Crystal; Space group; Case; Theory; Remark; ΔEb for h⁺ capture (Marcus), initial charge state 0 [eV]
α-Al2O3; R-3c; Zn on Al's site, net spin 2 μB at charge +1 and 1 μB at charge 0; DD-r²SCAN; such barriers missed their lab check, and real ones can be far lower; 0.00